formula & system & functional & lattice constant a [Å] & lattice constant c [Å] & density [g/cm³] & mean distance to the nearest neighbour [Å] & shortest distance from Si to its first shell of neighbours [Å] & longest distance from Si to its first shell of neighbours [Å] & expt. \\
\hline
scheelite-type zirconium silicate & at 8 GPa & HSE06 hybrid DFT & 4.692 & 10.34 & 5.346 & 1.720 & 1.638 & 1.638 & ZrSiO4 (reidite, scheelite type, I41/a) at ambient pressure: density = 5.16 g/cm³; ZrSiO4 (scheelite-type, I41/a): a = 4.73, c = 10.48 Å (high-pressure phase) \\